Q: What does hybrid DFT (HSE06) give for ZnGeSe (P3m1) (on the lattice of HgGeSe)?
A: The density of states within about 0.2 eV of the Fermi level is 0.174 states/eV per atom and the mean Fermi velocity is 5.473 10⁵ m/s.

Task: estimate the SevenNet-0 (machine-learned potential) result for V<sub>5</sub>Ta (P-62m).
Answer: formation energy 0.11 eV/atom

Q: What does DFT (r2SCAN) give for Ti<sub>2</sub>MoCo<sub>6</sub>Al<sub>3</sub> (P4/mmm)?
A: The density of states within about 0.4 eV of the Fermi level is 0.461 states/eV per atom, the spin polarisation near the Fermi level is 32.52 % and the largest spin moment on one atom is 1.243 μB.

Q: What does DFT (PBEsol) give for Cs2CuCl3Br (I4mm)?
A: The bulk modulus is 18 GPa.

Task: estimate the hybrid DFT (HSE06) result for Cd<sub>3</sub>ZnS<sub>3</sub>Te (P3m1) (+2% uniaxial strain along [11-20], other dimensions held).
Answer: calculated band gap 0.59 eV

Task: estimate the hybrid DFT (HSE06) result for AgCu2I4 (P-42m) (+2% biaxial strain in the (110) plane, other dimensions held).
Answer: calculated band gap 0.00 eV

Task: estimate the DFT (PBEsol) result for ordered Zn<sub>0.8</sub>Hg<sub>0.2</sub>O (I4/m).
Answer: volume 10.7 Å³/atom

Task: estimate the DFT (LDA) result for MnNbS<sub>4</sub> (P2/m) (remark: doubtful: it relaxed to a cell whose proportions differ from the given one's by over 8%).
Answer: volume 17.0 Å³/atom

Task: estimate the DFT (r2SCAN) result for Li2HgSnS2Te2 (P1).
Answer: mean electron effective mass 0.26 m_e

Q: What does vdW-DF-cx give for Mg<sub>2</sub>HgZnTe<sub>4</sub> (Cm)?
A: The mean electron effective mass is 0.10 m_e.

Q: What does DFT (LDA) give for Li<sub>4</sub>OBr<sub>2</sub> (I4/mmm) (remark: doubtful)?
A: The hole mass (harmonic mean over directions) is 2.158 m_e.

Q: What does r2SCAN-L give for In<sub>9</sub>SnBi<sub>2</sub> (P4/mmm) (+0.5% biaxial strain in the (001) plane)?
A: The density of states within about 0.4 eV of the Fermi level is 0.511 states/eV per atom.

Q: What does DFT (PBEsol) give for YNbSe<sub>4</sub> (I4<sub>1</sub>/a)?
A: The volume is 25.3 Å³/atom.

Task: estimate the PET-MAD-S 1.6 (machine-learned potential) result for Ta3VC4 (Pm-3m).
Answer: lowest optical phonon at the zone centre (negative if imaginary) -26.66 cm⁻¹

Task: estimate the DFT (r2SCAN) result for AuAgPdSn (Ama2).
Answer: density 12.33 g/cm³, mean distance to the nearest neighbour 2.847 Å, lattice constant a 4.743 Å, lattice constant b 10.26 Å, lattice constant c 5.866 Å and mean distance from the Ag site to its 12 nearest neighbours 2.935 Å

Task: estimate the r2SCAN+rVV10 result for Pd<sub>2</sub>Pt<sub>4</sub>Ge<sub>3</sub> (Amm2) (+2% uniaxial strain along [010], other dimensions held).
Answer: density of states within about 0.2 eV of the Fermi level 0.225 states/eV per atom